Relaxed structures from a DFT study of an O vacancy near the interface of HfO2/SiO2 on Si(110)

They can include metastable forms and reference structures, such as a clean host or a free molecule. Learned potentials proposed many of the starting structures, and made any amorphous part.

A reaction's end (H5Hf34O129Si122, charge +1), relaxed in r2SCAN:
290
Lattice="10.8885 0 0 0 11.549 0 -0.6497 0.8591 35.8661" pbc="T T T"
Si 2.454 5.89 0.149
Si 2.661 9.917 0.113
Si 1.257 7.968 0.25
Si 6.776 8.003 0.235
Si 8.092 6.037 0.328
Si 7.983 10.062 0.293
Si 6.856 4.01 0.398
Si 1.305 0.236 0.529
Si 6.583 0.405 0.503
Si 8.187 2.078 0.491
Si 1.132 4.001 0.544
Si 2.588 2.187 0.551
Si 3.983 5.997 2.06
Si 5.364 7.943 2.159
Si 10.806 7.962 2.243
Si 3.936 9.829 2.157
Si 9.384 9.881 2.245
Si 5.407 4.1 2.284
Si 9.401 6.034 2.304
Si 5.239 0.228 2.367
Si 10.832 0.186 2.423
Si 9.502 2.119 2.402
Si 3.992 2.207 2.401
Si 10.732 4.095 2.453
Si 2.644 6.016 4.098
Si 6.69 0.21 4.224
Si 8.04 2.141 4.242
Si 6.722 4.101 4.231
Si 8.057 6.036 4.224
Si 1.248 7.927 4.187
Si 6.66 7.926 4.152
Si 2.632 9.824 4.162
Si 8.046 9.833 4.192
Si 1.299 0.206 4.29
Si 2.591 2.181 4.282
Si 1.26 4.118 4.301
Si 5.329 0.222 6.137
Si 10.77 0.215 6.149
Si 5.336 4.089 6.135
Si 3.962 6.005 6.085
Si 9.41 6.018 6.149
Si -0.094 7.922 6.136
Si 5.325 7.919 6.09
Si 3.981 9.84 6.111
Si 9.405 9.834 6.133
Si 3.984 2.16 6.165
Si 9.416 2.152 6.169
Si 10.77 4.093 6.215
Si 1.267 0.215 8.028
Si 6.651 7.913 8.027
Si 6.676 0.225 8.062
Si 2.615 2.152 8.078
Si 8.045 2.152 8.1
Si 1.252 4.073 8.141
Si 6.683 4.075 8.066
Si 2.622 5.986 8.06
Si 8.034 6.01 8.051
Si 1.273 7.927 8.058
Si 2.628 9.846 8.057
Si 8.019 9.83 8.058
Si 9.452 6.019 9.919
Si -0.154 11.747 9.868
Si 9.442 2.142 10.016
Si 3.932 2.156 10.029
Si 5.348 4.047 10.011
Si 3.954 5.951 10.031
Si -0.097 7.94 9.971
Si 5.285 7.905 9.951
Si 3.949 9.847 10.031
Si 9.388 9.834 9.977
Si 5.309 11.772 9.98
Si -0.126 4.092 10.073
Si 6.888 4.036 11.821
Si 8.12 6.013 11.811
Si 6.73 7.893 11.787
Si 1.154 11.748 11.758
Si 2.396 2.186 11.852
Si 1.279 7.889 11.886
Si 8.066 9.835 11.944
Si 6.706 11.786 11.863
Si 8.147 2.072 11.989
Si 2.575 5.957 11.986
Si 2.56 9.865 11.977
Si 1.058 4.086 12.134
Si 5.398 4.111 13.544
Si 5.186 0.458 13.616
Si 3.855 2.354 13.601
Si 5.403 8.014 13.686
Si -0.101 11.713 13.711
Si 4.09 6.017 13.804
Si 9.312 6.007 13.818
Si -0.042 7.79 13.798
Si 4.133 9.943 13.765
Si 9.517 9.692 13.852
Si 9.254 1.9 14.129
Si 10.471 3.998 14.165
O 1.266 11.832 14.685
H 5.9 0.753 14.861
H 8.321 6.229 14.91
O 6.38 8.315 14.974
O 3.296 2.79 15.13
O 5.643 3.964 15.219
O 0.865 7.799 15.207
O 3.513 5.488 15.294
O 8.774 9.342 15.295
O 8.266 1.476 15.414
O 3.883 9.739 15.395
O 0.276 4.234 15.678
Si 4.11 4.043 15.845
Si 7.29 9.229 15.937
O 6.843 10.786 16.099
Si 1.253 11.524 16.26
O 0.432 10.139 16.419
Si 7.611 0.579 16.622
Si 0.943 8.611 16.593
Si 3.458 9.924 16.919
O 0.475 1.142 17.001
O 2.69 11.355 16.972
Si -0.129 4.496 17.209
O 2.442 8.68 17.207
O 4.036 3.932 17.439
O 9.409 5.389 17.363
O 7.203 8.506 17.368
O 6.522 1.407 17.524
O -0.025 7.996 17.708
O 8.768 11.63 17.653
O 10.389 3.161 18.041
O 1.063 5.229 18.036
O 4.542 9.936 18.128
Si 0.442 1.913 18.394
O 7.04 5.868 18.643
Si 8.632 5.746 18.713
O 1.904 2.297 19.004
Si 6.49 1.782 19.108
O 8.969 7.321 19.17
Hf 6.835 7.921 19.179
Hf 3.615 3.705 19.337
Si 10.471 7.988 19.253
O 7.293 3.139 19.362
Hf 9.089 11.111 19.504
O -0.142 0.998 19.64
Si 1.229 5.53 19.641
O 4.973 2.045 19.74
O 4.752 7.893 19.665
Si 4.211 9.472 19.668
O 2.818 5.578 19.881
O 7.685 9.595 19.933
O 7.219 0.585 19.98
O 0.557 6.965 20.033
O 10.357 9.429 19.985
O 8.979 4.974 20.099
O 2.704 9.774 20.117
O 0.559 4.342 20.507
O 4.996 4.752 20.497
Hf 6.973 4.536 20.728
O 5.19 10.099 20.793
O 6.669 6.704 21.016
Hf 1.574 1.46 21.058
O 2.957 2.951 21.136
Hf 4.442 6.61 21.392
O 9.007 11.278 21.546
Hf 6.881 10.752 21.632
O 3.137 12.017 21.77
Hf 10.058 4.63 21.936
Hf 4.554 2.09 21.95
O 3.051 7.942 22.03
O 0.688 11.193 21.989
O 6.351 3.044 22.07
O 9.496 7.439 22.099
Hf 2.44 9.981 22.118
Hf 9.954 9.416 22.242
O 8.038 5.009 22.534
O 5.609 12.007 22.635
O 9.388 2.85 22.706
O 7.765 9.214 22.671
O 0.964 2.157 22.817
O 3.356 5.55 22.793
Hf 7.69 7.102 22.817
O 0.905 8.762 22.942
O 0.467 5.537 23.009
O 5.561 7.366 23.1
Hf 10.093 0.862 23.21
Hf 1.737 6.963 23.454
O 3.717 2.848 23.724
O 3.715 10.009 23.748
Hf 7.524 2.869 23.761
O 8.163 0.919 23.856
O 9.791 10.492 23.909
O 5.932 4.627 24.45
Hf 3.967 4.789 24.51
Hf 4.81 8.47 24.587
O 6.201 10.121 24.623
Hf 4.877 11.666 24.554
Hf 1.833 2.285 24.725
O 6.01 1.829 24.849
O 8.275 6.661 24.76
O 3.273 7.092 24.854
O 0.109 1.173 25.014
O 3.034 0.757 25.255
O 2.023 4.255 25.252
Hf 8.207 10.53 25.342
O 0.617 6.783 25.381
O 7.913 3.471 25.663
Hf 7.084 5.399 26.014
O 5.803 7.04 25.982
O 9.604 9.174 25.968
Hf 9.716 7.303 26.122
O 8.781 12.025 26.45
O 3.845 5.352 26.647
O 4.432 9.196 26.559
O 5.123 11.758 26.626
Hf 6.428 2.267 26.776
Hf 1.677 5.628 26.787
O 1.537 2.046 26.911
O 7.313 9.849 27.047
Hf -0.211 12.078 27.034
O 4.371 2.494 27.266
O 8.484 6.116 27.347
O 1.647 10.818 27.342
Hf 3.15 0.76 27.39
O 6.209 4.193 27.439
Hf 4.374 7.306 27.412
O 0.064 4.669 27.575
O 2.353 7.497 27.591
Hf 5.659 10.193 27.856
O -0.249 7.427 28.016
Hf 1.041 9.022 28.239
Hf 4.344 4.167 28.395
O 6.754 1.379 28.513
O 10.345 1.786 28.457
O 2.397 4.498 28.472
O 10.307 10.471 28.458
Hf 0.956 3.024 28.732
O 5.279 8.489 28.871
Hf 9.678 5.689 28.984
O 4.866 6.048 29.003
O 4.168 11.337 29.038
O 2.538 1.767 29.319
O 8.146 4.638 29.805
Si 9.555 10.654 29.891
O 8.036 11.211 29.877
Si 7.235 1.062 30.014
O 1.76 8.992 30.01
O 0.124 4.413 30.104
O 4.594 3.271 30.356
Hf 5.374 7.285 30.548
O 9.453 9.181 30.461
Hf 3.981 0.997 30.559
O 8.221 2.17 30.631
O 9.685 6.707 30.687
O -0.362 11.553 30.816
O 5.901 0.875 30.929
O 7.232 7.703 30.902
Si 8.116 3.709 31.112
Si 8.798 7.93 31.22
O 4.019 8.439 31.33
Si 2.422 8.563 31.442
O 0.463 2.396 31.514
Si 5.194 4.11 31.626
Si 0.027 3.961 31.666
O 4.862 5.643 31.668
O 1.816 7.122 31.887
O 6.721 3.802 31.977
Si -0.113 0.96 32.075
O 9.365 4.047 32.124
O 1.155 4.693 32.591
O 2.062 9.659 32.556
H 3.249 3.575 32.748
O 8.885 8.281 32.797
O 9.392 1.151 32.889
O 4.191 3.323 32.875
Si 2.51 11.195 32.952
O 1.054 11.961 33.02
Si 1.314 6.249 33.136
O -0.168 6.631 33.601
Si 9.603 7.677 34.088
O 2.306 6.411 34.424
Si 9.052 1.193 34.466
Si 4.391 3.155 34.617
O 2.887 11.04 34.579
O 8.215 2.529 34.88
H 5.233 8.805 34.904
O -0.568 8.856 34.935
O 8.267 11.371 34.858
O 5.109 1.766 34.953
O 2.841 3.166 34.995
O 5.203 4.493 34.952
O 8.526 6.852 34.956
O -0.417 1.311 35.186
H -0.432 4.644 35.253

A reaction's end (H5Hf34O129Si122, charge +1), relaxed in r2SCAN:
290
Lattice="10.8885 0 0 0 11.549 0 -0.6497 0.8591 35.8661" pbc="T T T"
Si 2.431 5.859 0.157
Si 6.722 7.961 0.247
Si 2.644 9.87 0.21
Si 6.789 3.944 0.305
Si 8.037 5.994 0.265
Si 1.229 7.93 0.286
Si 7.924 10.015 0.331
Si 6.543 0.373 0.494
Si 8.154 2.044 0.531
Si 2.601 2.141 0.463
Si 1.125 3.95 0.518
Si 1.299 0.194 0.603
Si 3.958 5.956 2.066
Si 5.39 4.059 2.244
Si 5.344 7.894 2.183
Si 3.952 9.794 2.201
Si 9.359 5.986 2.257
Si 10.761 7.921 2.256
Si 9.339 9.837 2.26
Si 5.228 0.212 2.379
Si 10.745 0.176 2.422
Si 9.442 2.122 2.446
Si 3.959 2.177 2.362
Si 10.72 4.065 2.434
Si 2.619 5.985 4.102
Si 6.665 0.186 4.239
Si 6.681 4.076 4.215
Si 8.04 5.995 4.205
Si 1.217 7.893 4.191
Si 6.646 7.885 4.163
Si 2.595 9.798 4.165
Si 8.014 9.804 4.21
Si 1.264 0.186 4.266
Si 8.001 2.124 4.284
Si 2.565 2.158 4.252
Si 1.231 4.092 4.296
Si 5.298 0.199 6.144
Si 10.746 0.193 6.141
Si 3.952 2.137 6.148
Si 5.304 4.066 6.126
Si 3.933 5.981 6.09
Si 9.387 5.989 6.137
Si 5.299 7.893 6.092
Si 10.769 7.895 6.14
Si 3.951 9.816 6.111
Si 9.384 9.81 6.14
Si 9.393 2.131 6.189
Si 10.749 4.069 6.216
Si 1.247 0.195 8.019
Si 8.009 5.988 8.041
Si 6.628 7.893 8.027
Si 6.651 0.205 8.066
Si 2.594 2.133 8.07
Si 8.02 2.132 8.112
Si 1.231 4.053 8.141
Si 6.657 4.055 8.057
Si 2.599 5.967 8.066
Si 1.248 7.905 8.061
Si 2.604 9.824 8.059
Si 7.996 9.811 8.062
Si 9.43 6.001 9.912
Si -0.174 11.732 9.862
Si 3.912 2.14 10.022
Si 9.422 2.126 10.021
Si 5.328 4.031 10.006
Si 3.935 5.935 10.033
Si -0.12 7.922 9.972
Si 5.267 7.889 9.953
Si 3.929 9.83 10.032
Si 9.368 9.819 9.978
Si 5.288 11.756 9.984
Si -0.145 4.076 10.073
Si 2.38 2.174 11.849
Si 6.87 4.024 11.815
Si 8.105 6 11.808
Si 6.717 7.88 11.785
Si 1.137 11.737 11.751
Si 1.26 7.875 11.885
Si 8.05 9.825 11.946
Si 6.687 11.774 11.865
Si 8.129 2.061 11.992
Si 2.561 5.946 11.99
Si 2.539 9.851 11.975
Si 1.043 4.076 12.133
Si 5.382 4.1 13.539
Si 5.167 0.446 13.618
Si 3.839 2.344 13.602
Si 5.394 8.008 13.685
Si -0.114 11.715 13.706
Si 4.08 6.01 13.807
Si 9.297 6.001 13.816
Si -0.056 7.786 13.8
Si 9.508 9.691 13.849
Si 4.116 9.93 13.759
Si 9.241 1.9 14.127
Si 10.46 3.996 14.166
O 1.255 11.851 14.676
H 5.882 0.732 14.865
H 8.302 6.22 14.904
O 6.375 8.326 14.965
O 3.284 2.784 15.13
O 5.635 3.952 15.212
O 0.853 7.802 15.206
O 3.508 5.48 15.297
O 8.77 9.345 15.293
O 8.256 1.478 15.412
O 3.87 9.717 15.388
O 0.272 4.238 15.673
Si 4.105 4.033 15.848
Si 7.286 9.232 15.936
O 6.844 10.789 16.109
Si 1.256 11.537 16.25
O 0.432 10.152 16.402
Si 7.613 0.583 16.629
Si 0.933 8.623 16.588
Si 3.452 9.923 16.913
O 2.698 11.361 16.949
O 0.492 1.154 17.006
Si -0.121 4.508 17.208
O 2.428 8.687 17.21
O 4.041 3.924 17.44
O 9.416 5.4 17.363
O 7.201 8.5 17.361
O 6.527 1.414 17.529
O -0.042 8.02 17.702
O 8.779 11.643 17.652
O 10.409 3.174 18.045
O 1.072 5.251 18.023
O 4.538 9.939 18.118
Si 0.463 1.927 18.4
O 7.051 5.881 18.648
Si 8.644 5.759 18.715
O 1.924 2.311 19.011
Si 6.503 1.799 19.111
O 8.978 7.334 19.178
Hf 6.847 7.936 19.181
Hf 3.635 3.717 19.348
Si 10.478 8.007 19.254
O 7.303 3.159 19.354
Hf 9.107 11.133 19.507
O -0.123 1.013 19.644
Si 1.248 5.55 19.628
O 4.765 7.911 19.668
Si 4.217 9.488 19.665
O 4.991 2.057 19.751
O 2.836 5.592 19.869
O 7.698 9.617 19.912
O 7.241 0.607 19.981
O 0.578 6.986 20.02
O 10.369 9.448 19.986
O 8.995 4.986 20.098
O 2.715 9.798 20.123
O 0.579 4.365 20.498
O 5.014 4.77 20.504
Hf 6.991 4.549 20.73
O 5.203 10.126 20.777
O 6.684 6.719 21.018
Hf 1.596 1.473 21.068
O 2.981 2.962 21.144
Hf 4.466 6.632 21.399
O 9.021 11.298 21.549
Hf 6.894 10.766 21.62
O 3.16 12.032 21.782
Hf 10.082 4.647 21.932
Hf 4.577 2.1 21.966
O 3.071 7.963 22.023
O 0.708 11.209 21.999
O 6.377 3.054 22.069
O 9.522 7.462 22.097
Hf 2.469 9.999 22.131
Hf 9.975 9.44 22.245
O 8.063 5.025 22.534
O 7.774 9.226 22.641
O 5.635 12.012 22.649
O 9.418 2.864 22.698
O 0.995 2.173 22.828
O 3.379 5.57 22.793
Hf 7.712 7.128 22.809
O 0.929 8.786 22.948
O 0.489 5.555 23.007
O 5.581 7.399 23.107
Hf 10.12 0.88 23.227
Hf 1.763 6.983 23.448
O 3.744 2.876 23.729
Hf 7.556 2.896 23.758
O 3.755 10.024 23.763
O 8.203 0.956 23.893
O 9.791 10.503 23.915
O 5.961 4.67 24.443
Hf 3.995 4.823 24.517
Hf 4.846 8.489 24.613
Hf 4.926 11.681 24.584
Hf 1.881 2.301 24.732
O 8.309 6.708 24.75
O 6.246 10.134 24.655
O 6.034 1.86 24.837
O 3.303 7.116 24.844
O 0.155 1.175 25.02
O 3.086 0.774 25.274
O 2.06 4.278 25.261
O 0.662 6.821 25.368
Hf 8.237 10.562 25.388
O 7.941 3.509 25.658
Hf 7.121 5.439 26.002
O 5.842 7.084 26
O 9.638 9.209 25.995
Hf 9.759 7.334 26.107
O 8.827 12.056 26.485
O 3.879 5.405 26.648
O 4.476 9.229 26.608
O 5.189 11.795 26.665
Hf 6.448 2.329 26.765
Hf 1.73 5.676 26.783
O 1.575 2.066 26.905
Hf -0.154 12.095 27.043
O 7.336 9.888 27.096
O 4.383 2.549 27.224
O 8.536 6.149 27.328
Hf 3.212 0.802 27.42
O 6.221 4.258 27.412
O 1.698 10.851 27.372
O 0.111 4.685 27.549
Hf 4.436 7.338 27.456
O 2.415 7.54 27.602
Hf 5.685 10.212 27.925
O -0.177 7.435 27.991
Hf 1.092 9.041 28.228
Hf 4.378 4.19 28.404
O 10.331 10.463 28.436
O -0.475 1.776 28.493
O 2.435 4.55 28.467
O 6.773 1.589 28.553
Hf 1 3.064 28.692
O 5.321 8.501 28.948
Hf 9.734 5.697 28.954
O 4.898 6.058 29.028
O 4.242 11.455 29.087
O 2.567 1.82 29.327
O 8.233 4.596 29.707
Si 9.471 10.616 29.801
O 7.994 11.268 29.75
Si 7.252 1.137 30.01
O 1.737 9.003 30.03
O 0.174 4.409 30.098
O 4.644 3.263 30.304
O 9.224 9.142 30.308
Hf 4.031 1.154 30.62
Hf 5.337 7.218 30.633
O 8.296 2.168 30.672
O 9.702 6.713 30.664
O -0.461 11.461 30.822
O 5.949 0.914 30.956
Si 8.14 3.743 31.062
O 7.199 7.553 31.057
Si 8.768 7.895 31.208
O 3.987 8.421 31.373
O 0.396 2.37 31.529
Si 2.393 8.562 31.457
Si 0.028 3.973 31.657
Si 5.153 4.032 31.695
O 4.775 5.575 31.695
O 6.754 3.903 31.872
O 1.758 7.146 31.918
Si -0.279 0.972 31.979
O 9.369 4.088 32.096
O 1.108 4.7 32.61
O 2.033 9.693 32.553
O 9.004 8.363 32.741
O 4.392 3.051 32.783
O 9.313 1.115 32.917
Si 2.524 11.195 32.969
O 0.893 11.92 33.04
Si 1.292 6.235 33.156
O -0.179 6.629 33.66
H 0.516 12.133 33.992
Si 9.601 7.71 34.072
Si 4.365 3.033 34.424
O 2.294 6.414 34.438
Si 9.042 1.1 34.508
O 2.751 11.087 34.611
O 2.822 3.023 34.909
O 5.134 4.386 34.903
O 8.449 6.919 34.876
H 5.158 8.803 34.929
O 8.232 11.31 34.895
O 5.084 1.675 34.959
O 8.378 2.471 35.026
O -0.579 8.871 34.958
O -0.302 1.022 35.067
H -0.464 4.627 35.241

A reaction's end (H5Hf34O129Si122, charge +1), relaxed in r2SCAN:
290
Lattice="10.8885 0 0 0 11.549 0 -0.6497 0.8591 35.8661" pbc="T T T"
Si 2.434 5.868 0.145
Si 6.72 7.974 0.238
Si 2.575 9.913 0.25
Si 6.774 3.95 0.318
Si 8.026 5.998 0.263
Si 1.222 7.932 0.259
Si 7.927 10.03 0.304
Si 1.244 0.26 0.536
Si 6.518 0.368 0.515
Si 8.122 2.045 0.461
Si 2.584 2.173 0.454
Si 1.105 3.976 0.514
Si 3.944 5.972 2.064
Si 5.374 4.075 2.248
Si 5.327 7.912 2.167
Si 10.761 7.939 2.248
Si 3.926 9.816 2.214
Si 9.346 9.859 2.241
Si 9.354 5.996 2.251
Si 5.21 0.228 2.399
Si 10.781 0.174 2.431
Si 9.441 2.098 2.382
Si 3.944 2.194 2.354
Si 10.697 4.063 2.423
Si 2.605 5.991 4.097
Si 6.663 0.195 4.245
Si 8.005 2.129 4.241
Si 6.682 4.085 4.206
Si 8.031 6.012 4.196
Si 1.207 7.901 4.19
Si 6.633 7.904 4.152
Si 2.58 9.808 4.185
Si 8.015 9.815 4.194
Si 1.26 0.199 4.289
Si 2.558 2.17 4.252
Si 1.213 4.096 4.286
Si 5.294 0.209 6.147
Si 3.95 2.148 6.144
Si 5.305 4.074 6.12
Si 3.927 5.986 6.082
Si 9.375 6 6.133
Si 5.293 7.9 6.088
Si 10.759 7.904 6.139
Si 3.951 9.823 6.118
Si 9.375 9.82 6.134
Si 10.737 0.203 6.151
Si 9.383 2.14 6.168
Si 10.738 4.078 6.21
Si 1.24 0.203 8.025
Si 8.003 5.995 8.04
Si 6.621 7.899 8.025
Si 6.646 0.213 8.068
Si 2.588 2.141 8.067
Si 8.014 2.14 8.099
Si 1.223 4.06 8.135
Si 6.652 4.062 8.055
Si 2.594 5.972 8.061
Si 1.243 7.912 8.058
Si 2.598 9.832 8.061
Si 7.989 9.817 8.058
Si 9.425 6.006 9.91
Si 10.708 11.737 9.866
Si 3.905 2.147 10.021
Si 9.416 2.132 10.014
Si 5.323 4.037 10.004
Si 3.929 5.94 10.03
Si -0.125 7.928 9.97
Si 5.26 7.895 9.952
Si 3.924 9.836 10.034
Si 9.362 9.824 9.975
Si 5.282 11.763 9.986
Si -0.15 4.082 10.07
Si 2.374 2.178 11.848
Si 6.865 4.028 11.813
Si 8.1 6.004 11.806
Si 6.711 7.884 11.784
Si 1.131 11.741 11.754
Si 1.254 7.879 11.883
Si 8.044 9.829 11.945
Si 6.682 11.779 11.867
Si 8.125 2.066 11.988
Si 2.555 5.949 11.988
Si 2.534 9.855 11.977
Si 1.036 4.079 12.132
Si 5.376 4.104 13.537
Si 5.162 0.45 13.62
Si 3.834 2.348 13.601
Si 5.389 8.01 13.686
Si -0.118 11.715 13.71
Si 4.074 6.013 13.806
Si 9.292 6.004 13.816
Si -0.062 7.788 13.799
Si 4.112 9.933 13.763
Si 9.502 9.693 13.851
Si 9.236 1.901 14.128
Si 10.453 3.998 14.168
O 1.252 11.85 14.678
H 5.873 0.737 14.869
H 8.295 6.225 14.902
O 6.371 8.325 14.965
O 3.278 2.787 15.127
O 5.628 3.956 15.209
O 0.849 7.802 15.203
O 3.502 5.482 15.295
O 8.763 9.341 15.293
O 8.251 1.475 15.41
O 3.87 9.719 15.39
O 0.265 4.238 15.673
Si 4.099 4.036 15.848
Si 7.28 9.23 15.94
O 6.84 10.788 16.107
Si 1.252 11.535 16.253
O 0.429 10.149 16.4
Si 7.611 0.58 16.631
Si 0.929 8.62 16.588
Si 3.449 9.92 16.917
O 0.488 1.152 17.007
O 2.693 11.358 16.952
Si -0.125 4.505 17.21
O 2.426 8.683 17.207
O 4.036 3.925 17.439
O 9.411 5.396 17.364
O 7.194 8.498 17.363
O 6.528 1.413 17.53
O 8.778 11.637 17.649
O -0.044 8.015 17.7
O 10.406 3.17 18.045
O 1.068 5.248 18.022
O 4.534 9.935 18.121
Si 0.462 1.925 18.402
O 7.049 5.878 18.649
Si 8.641 5.755 18.718
O 1.923 2.308 19.011
Si 6.505 1.796 19.114
O 8.977 7.331 19.177
Hf 6.846 7.931 19.187
Si 10.477 8.002 19.253
O 7.304 3.157 19.356
Hf 3.635 3.715 19.351
Hf 9.107 11.127 19.507
O -0.123 1.008 19.644
Si 1.246 5.546 19.629
O 4.766 7.906 19.672
Si 4.219 9.483 19.669
O 4.992 2.054 19.75
O 2.834 5.586 19.868
O 7.7 9.613 19.913
O 7.242 0.603 19.982
O 0.578 6.984 20.018
O 10.37 9.444 19.985
O 8.994 4.983 20.101
O 2.717 9.792 20.128
O 0.576 4.363 20.5
O 5.014 4.768 20.506
Hf 6.991 4.546 20.734
O 5.208 10.121 20.779
O 6.688 6.716 21.023
Hf 1.597 1.466 21.069
O 2.98 2.958 21.143
Hf 4.471 6.629 21.409
O 9.024 11.291 21.548
Hf 6.899 10.762 21.626
O 3.161 12.027 21.786
Hf 10.084 4.649 21.938
Hf 4.578 2.098 21.967
O 3.075 7.957 22.031
O 0.709 11.202 21.999
O 6.377 3.052 22.072
O 9.525 7.451 22.101
Hf 2.469 9.993 22.136
Hf 9.977 9.432 22.247
O 8.063 5.021 22.537
O 7.78 9.218 22.642
O 5.638 12.011 22.646
O 9.421 2.864 22.702
O 0.995 2.168 22.825
O 3.386 5.565 22.8
Hf 7.718 7.119 22.821
O 0.496 5.549 23.013
O 0.93 8.778 22.952
O 5.587 7.388 23.114
Hf 10.121 0.875 23.226
Hf 1.767 6.977 23.459
O 3.75 2.87 23.73
Hf 7.558 2.893 23.762
O 3.755 10.016 23.766
O 8.203 0.95 23.884
O 9.794 10.499 23.913
O 5.972 4.657 24.453
Hf 4.005 4.815 24.523
Hf 4.852 8.484 24.619
O 6.247 10.129 24.646
Hf 4.922 11.675 24.578
Hf 1.877 2.299 24.733
O 6.043 1.848 24.847
O 8.32 6.695 24.76
O 3.308 7.107 24.855
O 0.155 1.17 25.018
O 3.081 0.77 25.264
O 2.067 4.275 25.264
O 0.667 6.818 25.379
Hf 8.236 10.559 25.385
O 7.955 3.498 25.661
Hf 7.134 5.425 26.018
O 5.852 7.069 26.002
O 9.631 9.206 25.994
Hf 9.766 7.334 26.124
O 8.827 12.057 26.48
O 4.483 9.215 26.605
O 3.891 5.391 26.651
O 5.172 11.772 26.651
Hf 6.467 2.302 26.773
Hf 1.739 5.672 26.79
O 1.577 2.059 26.901
Hf -0.156 12.088 27.046
O 7.337 9.892 27.093
O 4.402 2.532 27.227
O 8.546 6.144 27.34
Hf 3.208 0.791 27.41
O 6.245 4.227 27.428
O 1.709 10.834 27.374
Hf 4.443 7.329 27.456
O 0.121 4.69 27.56
O 2.421 7.532 27.627
Hf 5.687 10.211 27.925
O -0.174 7.449 28.009
Hf 1.105 9.045 28.271
Hf 4.387 4.175 28.4
O 6.77 1.48 28.535
O -0.48 1.784 28.479
O 2.444 4.541 28.471
O 10.355 10.476 28.457
Hf 1.003 3.057 28.702
O 5.327 8.493 28.941
Hf 9.747 5.697 28.972
O 4.924 6.042 29.018
O 4.238 11.438 29.076
O 2.579 1.819 29.312
O 8.23 4.626 29.731
O 8.039 11.245 29.813
Si 9.535 10.638 29.853
Si 7.268 1.105 30.014
O 0.173 4.391 30.107
O 1.778 9.037 30.073
O 4.665 3.255 30.304
O 9.334 9.148 30.346
Hf 4.046 1.147 30.593
O 8.279 2.184 30.636
Hf 5.379 7.199 30.615
O 9.743 6.707 30.686
O -0.393 11.488 30.843
O 5.958 0.892 30.955
O 7.242 7.574 30.996
Si 8.147 3.741 31.069
Si 8.808 7.901 31.202
O 4.035 8.392 31.373
Si 2.448 8.556 31.482
O 0.433 2.365 31.563
Si 0.038 3.947 31.671
Si 5.172 4.021 31.697
O 4.8 5.566 31.695
O 6.767 3.892 31.895
O 1.78 7.154 31.929
Si -0.163 0.934 32.075
O 9.377 4.075 32.104
O 1.109 4.708 32.612
O 2.161 9.662 32.635
O 4.404 3.034 32.787
O 8.977 8.345 32.753
Si 2.483 11.248 32.822
O 9.343 1.093 32.891
O 1.006 11.902 33.03
Si 1.299 6.236 33.154
O -0.163 6.647 33.673
Si 9.59 7.702 34.074
Si 4.329 3.031 34.419
O 2.306 6.408 34.44
Si 8.991 1.14 34.458
O 2.942 11.168 34.608
H 3.664 11.817 34.809
O 8.166 2.482 34.867
O 2.785 3.066 34.886
O 5.137 4.342 34.916
O 8.449 6.898 34.885
H 5.158 8.816 34.917
O 8.191 11.328 34.853
O 4.919 1.593 34.999
O -0.609 8.872 34.967
O -0.48 1.234 35.19
H -0.475 4.64 35.234
